α-cristobalite SiO2(101) with 4.9 Q³ silanols/nm², C atom (in C8H23HfN4; bonded to 3 H and C; one of 2 alike) of the adsorbed product of the step O-Hf(NEtMe)3* + Me2NNH2 → O-Hf(NEtMe)2(NHNMe2)* + HNEtMe (earlier: Hf(NEtMe)4 binds at O-H and loses NEtMe as HNEtMe), adsorbed at a surface density of 0.61 × 10¹⁴ per cm²; HSE06 ΔSCF on r2SCAN+rVV10 geometries (remark: not checked against measurements; the product may have lower forms); core-level C 1s binding-energy shift (relative to C bonded to 3 H and C in gaseous Hf(NEtMe)4) -0.44 eV